First-principles data

Crystal & System & Theory & Remark & Result \\
\hline
O-MoOCl3*-bearing hydroxylated monoclinic ZrO2(-111) (4.5 bridging OH per nm²), from O-H* + MoOCl4 → O-MoOCl3* + HCl & reaction MoOCl3* + H2 → MoHOCl2* + HCl, A = 1.33 nm², P = 10 Pa & transition-state theory on ωB97M-V//r2SCAN+rVV10 & not checked against measurements & log10 of the site-normalised net rate (s⁻¹) at 150 °C, parallel reactions not considered -12.1; log10 of the site-normalised net rate (s⁻¹) at 250 °C, parallel reactions not considered -9.3; log10 of the site-normalised net rate (s⁻¹) at 350 °C, parallel reactions not considered -7.4; log10 of the site-normalised net rate (s⁻¹) at 450 °C, parallel reactions not considered -6.1 \\
β-Si3N4(0001) with 6.0 OH and 6.0 NH per nm², carrying the product of O-H* + Mo(C6H6)2 → O-Mo(C6H6)(C6H6·H)* & reaction Mo(C6H6)(C6H6·H)* + H2 → MoH(C6H6)(C6H6·H)* + H* (with that H on an atom that held the fragment), A = 1.50 nm², P = 10 Pa & transition-state theory on HSE06-D3(BJ)//r2SCAN+rVV10 & not checked against measurements; a higher saddle may lie on the way; a lower path may exist; the slab has a lower form; with estimated vibrations & log k (base 10, k in s⁻¹) for the surface reaction from the adsorbed state at 250 °C 1.5 \\
bare W(110) & reaction MoCl5 → MoCl4* + Cl* at a full inhibitor layer of 1-hexyne (bound by BuCCH → C6H9* + ½ H2; 5.4 per nm²), less one molecule per cell,, 1.48 nm² cell, gas at 10 Pa & transition-state theory on rev-vdW-DF2//r2SCAN+rVV10 & not checked against measurements; an unconfirmed saddle; other bonds change too; the inhibitors move aside, over an unknown barrier; the top may be a constrained point on the way into the layer; with estimated vibrations & log10 of the backward rate constant (s⁻¹) at 400 °C 9.3 \\
TiN(111), with a full layer of O in the places of the next N, and H on one O in three & reaction O-H* + Ru(tmm)(CO)3 → O-Ru(CO)3(tmm·H)* (Ru(tmm)(CO)3 = tricarbonyl(trimethylenemethane)ruthenium) at a full inhibitor layer of 3-hexyne (bound by hexyne + H* → C6H11*; 3.1 per nm²), 1.62 nm² cell, gas at 10 Pa & transition-state theory on optB88-vdW//r2SCAN+rVV10 & not checked against measurements; a structure isn't fully relaxed; from a constrained structure, not a true saddle; other bonds change too; with estimated vibrations & activation energy for reaction out of the adsorbed state from the Arrhenius equation at 250 °C 3.28 eV; log k (base 10, k in s⁻¹) for the surface reaction from the adsorbed state at 250 °C -18.3; log10 of the reactive sticking coefficient at 250 °C -31.7 \\
disordered RuO2 layer on Ru(0001), with 3.8 OH per nm² (a model of ruthenium's native oxide) & reaction O-H* + HfCp2Cl2 → O-Hf(C5H5)2Cl* + HCl (HfCp2Cl2 = dichlorobis(cyclopentadienyl)hafnium), 1.57 nm² cell, gas at 10 Pa & transition-state theory on rev-vdW-DF2//r2SCAN+rVV10 & not checked against measurements; its electronic state is in doubt; one patch of a glass that a learned potential made & EA (Arrhenius) for volatile product desorption at 250 °C 0.46 eV; log10[k_des(product) (s⁻¹)] at 250 °C 10.7 \\
distorted cubic TaN(100), bare & reaction MoCl5 → MoCl4* + Cl* at a full inhibitor layer of pyridine (bound by pyridine → C5H4N* + ½ H2; 5.2 per nm²), supercell area of 1.54 nm² & rev-vdW-DF2//r2SCAN+rVV10 & not checked against measurements; from a constrained structure, not a true saddle; its electronic state is in doubt; the adsorbed precursor is ionized, so this holds only at about one per cell; the ideal slab's distortion is peculiar to this cell; the reference layer relaxed to a lower form & surface reaction barrier starting from the adsorbed state 1.19 eV \\
clean Ru(0001) & reaction [C4H9S]* + SiH(NMe2)3 → NMe2* + [C4H9S]SiH(NMe2)2 (SiH(NMe2)3 = tris(dimethylamino)silane) at a full inhibitor layer of butanethiol (bound by BuSH → C4H9S* + ½ H2; 5.7 per nm²), less one molecule per cell,, A = 1.57 nm², P = 10 Pa & transition-state theory on r2SCAN+rVV10 & not checked against measurements; from a constrained structure, not a true saddle; the final products' energy is unknown; with estimated vibrations & log10 of the site-normalised net rate (s⁻¹) at 150 °C, parallel reactions not considered -50.8; log10 of the site-normalised net rate (s⁻¹) at 250 °C, parallel reactions not considered -41.8; log10 of the site-normalised net rate (s⁻¹) at 350 °C, parallel reactions not considered -35.7 \\
Ge(100)-(2×1) with H-Ge-Ge-H dimers versus OH-terminated amorphous SiO2 (4.1 groups/nm²) & initial uptake of Mo(CO)6 with no inhibitor, partial pressure of the precursor: 10 Pa & transition-state theory on optB88-vdW//r2SCAN+rVV10 (no better than guessing on published processes) & r2SCAN+rVV10 missed its lab check on sticking probabilities; first steps on ideal surfaces, not a film's selectivity; one patch of a glass that a learned potential made; the slab has a lower form; this approach missed its lab check on selectivity & uptake-rate ratio of hydrogen-passivated germanium to SiO2 at 150 °C (log10 scale) -6.0; uptake-rate ratio of hydrogen-passivated germanium to SiO2 at 250 °C (log10 scale) -4.6; uptake-rate ratio of hydrogen-passivated germanium to SiO2 at 350 °C (log10 scale) -3.6 \\
methylated a-SiO2 slab modeling SiOCH, bearing 2.8 Si-CH3 groups and 1.4 OH groups per nm² & reaction O-H* + NiCp2 → O-Ni(C5H5)* + CpH (NiCp2 = bis(cyclopentadienyl)nickel), supercell area of 1.45 nm² & optB88-vdW//r2SCAN+rVV10 & not checked against measurements; one patch of a glass that a learned potential made; the slab may have a lower form & ΔE, separated reactants → separated products 0.21 eV; energy of the separated products relative to the separated reactants, with surface annealing 0.05 eV \\
a-HfO2 slab with 6.7 surface OH per nm² & reaction GeCl4 → GeCl3* + Cl*, supercell area of 1.19 nm² & r2SCAN+rVV10 & this method missed its lab check on barriers; a higher saddle may lie on the way; a lower path may exist; one patch of a glass that a learned potential made & surface reaction barrier starting from the adsorbed state 0.58 eV; TS energy relative to separated reactants -0.79 eV \\
amorphous WO3 with 4.1 OH per nm² (a model of tungsten's native oxide), carrying the product of O-H* + Ru(EtCp)(NC4H4) → O-Ru(EtCp)* + pyrrole & reaction Ru(EtCp)* + H2 → RuH(EtCp)* + H* (with that H on an atom that held the fragment), A = 1.46 nm², P = 10 Pa & transition-state theory on HSE06-D3(BJ)//r2SCAN+rVV10 & not checked against measurements; includes a rearrangement of the surface; one patch of a glass that a learned potential made; the reference surface relaxed to a lower form & activation energy for reaction out of the adsorbed state from the Arrhenius equation at 250 °C 1.49 eV; log k (base 10, k in s⁻¹) for the surface reaction from the adsorbed state at 250 °C -1.3; log10 of the forward rate per site in s⁻¹ at 250 °C, ignoring the reverse reaction -6.4 \\
amorphous MoO3 surface bearing 4.1 OH groups per square nanometer, a model of the native oxide on Mo metal & reaction Ru(tmm)(CO)3 → Ru(tmm)(CO)2* + CO (Ru(tmm)(CO)3 = tricarbonyl(trimethylenemethane)ruthenium) at a full inhibitor layer of aniline (bound by aniline + OH* → C6H6N* + H2O; 2.7 per nm²), less one molecule per cell,, supercell area of 1.46 nm² & r2SCAN+rVV10 & not checked against measurements; a structure isn't fully relaxed; one patch of a glass that a learned potential made & reaction energy from the separated reactants to the adsorbed products 0.40 eV; ΔE, separated reactants → separated products 0.64 eV \\
a-Al2O3 slab with 7.2 surface OH per nm² & reaction Si3H8 → SiH(SiH3)2* + H* (with one of the surface's OH pulled off it and onto the Si in the product's settled form, so that the unit has no bond to the surface), supercell area of 1.11 nm² & HSE06-D3(BJ)//r2SCAN+rVV10 & r2SCAN+rVV10 missed its lab check on barriers; a higher saddle may lie on the way; one patch of a glass that a learned potential made; the slab has a lower form & TS energy relative to separated reactants 0.53 eV \\
OH-terminated wz-CoO(0001), 5.7 bridge-bonded OH per nm², a model for cobalt's native oxide & reaction Ru(tmm)(CO)3 → Ru(tmm)(CO)2* + CO (Ru(tmm)(CO)3 = tricarbonyl(trimethylenemethane)ruthenium) at a full inhibitor layer of butylphosphonic acid (bound by BuPO3H2 → PC4H10O3* + H*; 2.8 per nm²), supercell area of 1.40 nm² & r2SCAN+rVV10 & - & Bader net atomic charge of the reacting O at the saddle point -1.21 e; Bader net atomic charge of the reacting Ru at the saddle point 0.86 e; Bader net atomic charge of the reacting C at the saddle point 1.18 e \\
bare Cu(111) & reaction C8H20NSi* → CH2* + C7H18NSi* at a full inhibitor layer of butyl(dimethylamino)dimethylsilane (bound by SiMe2(nBu)(NMe2) → SiC8H20N* + ½ H2; 1.3 per nm²), 1.48 nm² cell & transition-state theory on optB88-vdW//r2SCAN+rVV10 & r2SCAN+rVV10 missed its lab check on layers' densities and losses; an unconfirmed saddle; other bonds change too; the products may lie far above their lowest places; the saddle may be that of another motion; with estimated vibrations & log10 of the backward rate constant (s⁻¹) at 250 °C 9.5 \\
bare Mo(110) & reaction C8H20NSi* → CH2* + C7H18NSi* at a full inhibitor layer of butyl(dimethylamino)dimethylsilane (bound by SiMe2(nBu)(NMe2) → SiC8H20N* + ½ H2; 2.0 per nm²), 1.54 nm² cell & rev-vdW-DF2//r2SCAN+rVV10 & r2SCAN+rVV10 missed its lab check on layers' densities and losses; an unconfirmed saddle & activation barrier 0.26 eV \\
clean Co(0001) & reaction MoCl5 → MoCl5* (between the inhibitors) at a full inhibitor layer of butanal (bound by butanal → C4H7O* + ½ H2; 6.1 per nm²), less one molecule per cell,, supercell area of 1.47 nm² & optB88-vdW//r2SCAN+rVV10 & not checked against measurements; the inhibitors move aside, over an unknown barrier; the reference layer relaxed to a lower form & reaction energy from the separated reactants to the adsorbed products -1.22 eV \\
a-InGaZnO4 slab with 6.9 surface OH per nm² & RuO4 adsorbed, A = 1.16 nm², P = 10 Pa & transition-state theory on optB88-vdW//r2SCAN+rVV10 & not checked against measurements; one patch of a glass that a learned potential made; the slab has a lower form & log10 of the fractional coverage of physisorbed or chemisorbed intact molecules in equilibrium with the gas at 250 °C, not counting reactions -5.7 \\
AlN(0001), with NH2 on three in four of the top Al atoms and NH3 on the rest, carrying the product of Mo(MeCp)(CO)2(NO) → Mo(MeCp)(CO)(NO)* + CO & reaction Mo(MeCp)(CO)(NO)* + H2 → Mo(MeCp)(CO)(NO)(H2) (which leaves the surface), supercell area of 1.00 nm² & r2SCAN+rVV10 & not checked against measurements; the polar slab has an unscreened field & surface reaction barrier starting from the adsorbed state 0.85 eV; TS energy relative to separated reactants 0.75 eV; reaction energy from the separated reactants to the adsorbed products -0.02 eV; ΔE, separated reactants → separated products 0.58 eV; gaseous product desorption energy 0.59 eV \\
clean (010) surface of orthorhombic NiSi (Pnma, b < a and b < c) & reaction MoCl5 → MoCl4* + Cl* at a full inhibitor layer of butanethiol (bound by BuSH → C4H9S* + H*; 4.4 per nm²), less one molecule per cell,, A = 1.13 nm², P = 10 Pa & transition-state theory on r2SCAN+rVV10 & not checked against measurements; an unconfirmed saddle; the product can fall back, so it assumes a further step that takes 1 s; the reference layer relaxed to a lower form; the slab has a lower form; with estimated vibrations & log10 of the site-normalised net rate (s⁻¹) at 250 °C, parallel reactions not considered -1.1; log10 of the site-normalised net rate (s⁻¹) at 400 °C, parallel reactions not considered -0.9; log10 of the site-normalised net rate (s⁻¹) at 550 °C, parallel reactions not considered -2.1 \\
hydroxylated wurtzite ZnO(0001), with 5.6 bridging OH per nm² & bis(ethylcyclopentadienyl)ruthenium adsorbed on a full inhibitor layer of (dimethylamino)trimethylsilane (bound by SiMe3(NMe2) + H* → SiC3H9* + C2H7N; 2.8 per nm²), 1.44 nm² cell & rev-vdW-DF2//r2SCAN+rVV10 & not checked against measurements; the polar slab has an unscreened field & molecular ΔE_ads (negative for binding) -0.46 eV \\
clean Pt(111) & reaction [C4H10O3P]* + Ru(tmm)(CO)3 → [C4H10O3P]Ru(tmm)(CO)2* + CO (Ru(tmm)(CO)3 = tricarbonyl(trimethylenemethane)ruthenium) at a full inhibitor layer of butylphosphonic acid (bound by BuPO3H2 → PC4H10O3* + ½ H2; 4.8 per nm²), supercell area of 1.67 nm² & r2SCAN+rVV10 & an unconfirmed saddle & reacting Ru···O separation at the transition state 2.54 Å; reacting Ru···C separation at the transition state 2.69 Å \\
clean Ta(110) & reaction MoF6 → MoF4* + F* + F* (in which further bonds part too), A = 1.23 nm², P = 10 Pa & transition-state theory on r2SCAN+rVV10 & this method missed its lab check on sticking probabilities; a higher saddle may lie on the way; a lower path may exist; from a constrained structure, not a true saddle; its electronic state is in doubt; other bonds change too; the adsorbed molecule has a nearly broken bond; the path was followed in a higher electronic state; with estimated vibrations & log10(ν / s⁻¹) of the reaction out of the adsorbed state at 250 °C 11.4; log k (base 10, k in s⁻¹) for the surface reaction from the adsorbed state at 250 °C 10.9 \\
amorphous TiO2 substrate (OH density 4.1/nm²) after the tetrakis(dimethylamino)molybdenum precursor chemisorbs on O-H* and loses one ligand as dimethylamine to leave O-Mo(NMe2)3* & H2 adsorbed, supercell area of 1.46 nm² & transition-state theory on HSE06-D3(BJ)//r2SCAN+rVV10 & not checked against measurements; one patch of a glass that a learned potential made; the precursor's own reaction is doubtful & log10[k_des,mol (s⁻¹)] at 150 °C 12.6; log10[k_des,mol (s⁻¹)] at 250 °C 12.6; log10[k_des,mol (s⁻¹)] at 350 °C 12.6; log10[k_des,mol (s⁻¹)] at 450 °C 12.5 \\